Formula	Symmetry	System	Functional	Result	measured
Au2CdSiTe4	I-4	-	r2SCAN	min. optical phonon freq. at Γ (imag. as negative) 10.30 1/cm	-
ZnAlPTe	R3m	-	PET-OMat-S (machine-learned potential)	min. optical phonon freq. at Γ (imag. as negative) 61.89 1/cm; average κ_L at 300 K 16.15 W/m·K; in-plane (⊥ c) lattice thermal conductivity at 300 K 17.69 W/m·K; κ_L,c(300 K) 13.06 W/m·K; orientation-averaged phonon thermal conductivity at 300 K for isotopically pure material 16.98 W/m·K	-
NH4I	Imm2, #44	-	r2SCAN	min. optical phonon freq. at Γ (imag. as negative) -111.0 1/cm; mean electronic dielectric constant ε_∞ 2.784; n_avg (long-wavelength limit, mean over directions) 1.669	NH4I (Fm-3m): refractive index 1.703 (at 589 nm, 293 K)
YLa2Mg	I-4m2, #119	-	HISS	min. optical phonon freq. at Γ (imag. as negative) 30.27 1/cm	-
cubic Laves phase Mg2La	-	-	r2SCAN	min. optical phonon freq. at Γ (imag. as negative) 60.01 1/cm	-
MgTe	R3m, #160	(0001) biaxial strain, ε = -0.5%	r2SCAN	min. optical phonon freq. at Γ (imag. as negative) 37.03 1/cm; average κ_L at 300 K 13.67 W/m·K; in-plane (⊥ c) lattice thermal conductivity at 300 K 13.61 W/m·K; κ_L,c(300 K) 13.79 W/m·K; orientation-averaged phonon thermal conductivity at 300 K for isotopically pure material 14.40 W/m·K	-
YBaB2O6	R-3, #148	-	PBEsol	min. optical phonon freq. at Γ (imag. as negative) 41.98 1/cm	-
Cu2Ba	P6/mmm, #191	-	PBEsol	min. optical phonon freq. at Γ (imag. as negative) 100.7 1/cm	-